DFT results

Q: What does r2SCAN+U give for tetragonal Li$_2$CrF$_6$ (space group P4$_2$/mnm, tetragonal)?
A: The mass per unit volume is 3.26 g/cm3 and the ΔE vs. competing phases is -51 meV atom⁻¹.

Q: What does r2SCAN give for orthorhombic Sr$_2$Sc$_2$O$_5$ (space group Pbam, orthorhombic)?
A: The mass per unit volume is 4.44 g/cm3, the ΔE vs. competing phases is 50 meV atom⁻¹ and the cohesive energy of the solid is 6.32 eV/atom.

Task: estimate the r2SCAN result for monoclinic La$_5$AlSi$_2$O$_{13}$ (space group Pm, monoclinic).
Answer: mass per unit volume 5.49 g/cm3, ΔE vs. competing phases 5 meV atom⁻¹ and cohesive energy of the solid 6.91 eV/atom

Task: estimate the r2SCAN result for trigonal Co$_2$Ni$_2$Cu (space group P$\bar{3}$m1, trigonal).
Answer: mass per unit volume 9.23 g/cm3, ΔE vs. competing phases 31 meV atom⁻¹, cohesive energy of the solid 4.52 eV/atom and density of states at the Fermi level 0.63 per eV per atom

Q: What does r2SCAN give for orthorhombic La$_4$ZnTe$_3$ (space group Cmmm, orthorhombic)?
A: The mass per unit volume is 6.20 g/cm3, the ΔE vs. competing phases is 21 meV atom⁻¹ and the density of states at the Fermi level is 0.50 per eV per atom.

Q: What does r2SCAN+U give for rhombohedral Sc$_3$MoO$_6$ (space group R$\bar{3}$, rhombohedral)?
A: The mass per unit volume is 4.50 g/cm3 and the ΔE vs. competing phases is 18 meV atom⁻¹.

Q: What does PBEsol give for orthorhombic ZrGe$_2$ (zirconium digermanide) (space group Cmcm, orthorhombic)?
A: The mass per unit volume is 7.37 g/cm3, the ΔE vs. competing phases is -98 meV atom⁻¹ and the density of states at the Fermi level is 0.27 per eV per atom.

Task: estimate the r2SCAN+rVV10 result for orthorhombic Bi$_2$TeS$_2$ (space group Pnma, orthorhombic).
Answer: mass per unit volume 7.15 g/cm3, ΔE vs. competing phases 43 meV atom⁻¹ and cohesive energy of the solid 3.10 eV/atom

Q: What does r2SCAN give for orthorhombic ScAg$_3$ (space group Pmmn, orthorhombic)?
A: The mass per unit volume is 8.46 g/cm3, the ΔE vs. competing phases is 18 meV atom⁻¹, the cohesive energy of the solid is 3.37 eV/atom and the density of states at the Fermi level is 0.45 per eV per atom.

Task: estimate the r2SCAN result for NbPSe (space group Immm).
Answer: mass per unit volume 6.38 g/cm3, ΔE vs. competing phases 57 meV atom⁻¹, cohesive energy of the solid 4.94 eV/atom and density of states at the Fermi level 0.36 per eV per atom

Task: estimate the r2SCAN+rVV10 result for LiSbS (space group P4/nmm).
Answer: mass per unit volume 3.93 g/cm3, ΔE vs. competing phases 39 meV atom⁻¹, cohesive energy of the solid 3.32 eV/atom and density of states at the Fermi level 0.08 per eV per atom

Task: estimate the r2SCAN+U result for orthorhombic Ba$_4$Mn$_3$O$_{10}$ (space group Cmce, orthorhombic).
Answer: mass per unit volume 6.08 g/cm3 and ΔE vs. competing phases -10 meV atom⁻¹

Q: What does r2SCAN give for tetragonal Pm$_2$Ag (space group P4/mmm, tetragonal)?
A: The mass per unit volume is 7.67 g/cm3, the ΔE vs. competing phases is 14 meV atom⁻¹ and the density of states at the Fermi level is 1.02 per eV per atom.

Task: estimate the r2SCAN+U result for monoclinic Mn(BF$_4$)F (space group C2/c, monoclinic).
Answer: mass per unit volume 2.91 g/cm3 and ΔE vs. competing phases 15 meV atom⁻¹

Task: estimate the r2SCAN+rVV10 result for orthorhombic palladium diselenide.
Answer: mass per unit volume 6.69 g/cm3, ΔE vs. competing phases 9 meV atom⁻¹, cohesive energy of the solid 3.60 eV/atom and density of states at the Fermi level 0.042 per eV per atom
As measured, it has a density of 6.77 g/cm³ (distorted pyrite-type orthorhombic).

Q: What does r2SCAN+U give for monoclinic Bi$_5$Fe$_2$O$_{12}$ (space group C2/m, monoclinic)?
A: The mass per unit volume is 8.65 g/cm3 and the density of states at the Fermi level is 0.27 per eV per atom.

Q: What does r2SCAN+U+rVV10 give for orthorhombic Ca$_2$PN$_3$ (space group Cmce, orthorhombic)?
A: The mass per unit volume is 3.41 g/cm3 and the ΔE vs. competing phases is -238 meV atom⁻¹.

Task: estimate the r2SCAN result for scheelite-type YAsO4 (space group I41/a).
Answer: mass per unit volume 5.41 g/cm3, ΔE vs. competing phases 7 meV atom⁻¹ and cohesive energy of the solid 5.67 eV/atom
In the lab, YAsO4 (chernovite, I41/amd) shows a density of 4.866 g/cm³ (single crystal, calculated from X-ray cell).

Q: What does r2SCAN give for tetragonal YMn₄Al₈ (space group I4/mmm)?
A: The mass per unit volume is 4.33 g/cm3, the ΔE vs. competing phases is -9 meV atom⁻¹, the cohesive energy of the solid is 3.89 eV/atom and the density of states at the Fermi level is 0.30 per eV per atom.

Q: What does r2SCAN give for hexagonal PdCd$_2$In (space group P6$_3$/mmc, hexagonal)?
A: The mass per unit volume is 9.16 g/cm3, the ΔE vs. competing phases is 25 meV atom⁻¹, the cohesive energy of the solid is 2.47 eV/atom and the density of states at the Fermi level is 0.25 per eV per atom.

Q: What does r2SCAN give for orthorhombic Ca$_3$Mo$_2$O$_7$ (space group Cmc2$_1$, orthorhombic)?
A: The mass per unit volume is 4.67 g/cm3, the ΔE vs. competing phases is 44 meV atom⁻¹ and the cohesive energy of the solid is 5.82 eV/atom.

Q: What does r2SCAN+rVV10 give for InSn3Te4 (space group P4/mmm)?
A: The mass per unit volume is 6.52 g/cm3, the ΔE vs. competing phases is 20 meV atom⁻¹, the cohesive energy of the solid is 3.19 eV/atom and the density of states at the Fermi level is 0.19 per eV per atom.

Q: What does r2SCAN+rVV10 give for orthorhombic RhAs (rhodium monoarsenide) (space group Pnma, orthorhombic)?
A: The mass per unit volume is 9.56 g/cm3, the ΔE vs. competing phases is 14 meV atom⁻¹, the cohesive energy of the solid is 4.98 eV/atom and the density of states at the Fermi level is 0.42 per eV per atom.
When it is measured, the density is 9.72 g/cm³ (cherepanovite).

Task: estimate the r2SCAN result for rhombohedral In$_2$Ti$_5$N$_3$ (space group R$\bar{3}$m, rhombohedral).
Answer: mass per unit volume 6.37 g/cm3, ΔE vs. competing phases 12 meV atom⁻¹, cohesive energy of the solid 5.61 eV/atom and density of states at the Fermi level 0.59 per eV per atom

Q: What does PBEsol give for Ni3RhGa4 (space group R3)?
A: The mass per unit volume is 9.14 g/cm3, the ΔE vs. competing phases is 31 meV atom⁻¹ and the density of states at the Fermi level is 0.59 per eV per atom.

Q: What does r2SCAN give for Zr3Co8Cu (space group R3m)?
A: The mass per unit volume is 8.38 g/cm3, the ΔE vs. competing phases is 48 meV atom⁻¹, the cohesive energy of the solid is 5.04 eV/atom and the density of states at the Fermi level is 0.97 per eV per atom.

Q: What does r2SCAN give for tetragonal YPt$_5$Al$_2$ (space group I4/mmm, tetragonal)?
A: The mass per unit volume is 14.65 g/cm3, the ΔE vs. competing phases is -45 meV atom⁻¹ and the density of states at the Fermi level is 0.20 per eV per atom.

Q: What does r2SCAN+rVV10 give for rhombohedral Ta$_6$Ni$_7$ (space group R$\bar{3}$m, rhombohedral)?
A: The mass per unit volume is 14.15 g/cm3, the cohesive energy of the solid is 6.76 eV/atom and the density of states at the Fermi level is 0.77 per eV per atom.

Task: estimate the r2SCAN result for rhombohedral NdAg₃Te₃ (space group R-3).
Answer: mass per unit volume 7.04 g/cm3 and ΔE vs. competing phases -1 meV atom⁻¹

Q: What does r2SCAN give for orthorhombic ZrPtSi (space group Pnma, orthorhombic)?
A: The mass per unit volume is 10.64 g/cm3, the ΔE vs. competing phases is -119 meV atom⁻¹, the cohesive energy of the solid is 6.58 eV/atom and the density of states at the Fermi level is 0.09 per eV per atom.

Q: What does r2SCAN give for tetragonal TiAl$_3$ (titanium trialuminide) (space group I4/mmm, tetragonal)?
A: The mass per unit volume is 3.43 g/cm3, the ΔE vs. competing phases is -68 meV atom⁻¹, the cohesive energy of the solid is 4.30 eV/atom and the density of states at the Fermi level is 0.31 per eV per atom.
When TiAl3 (D0_22, I4/mmm) is measured, the density is 3.369 g/cm³.

Q: What does r2SCAN give for orthorhombic SrRhBi (space group Pnma, orthorhombic)?
A: The mass per unit volume is 8.79 g/cm3, the ΔE vs. competing phases is 73 meV atom⁻¹, the cohesive energy of the solid is 3.77 eV/atom and the density of states at the Fermi level is 0.58 per eV per atom.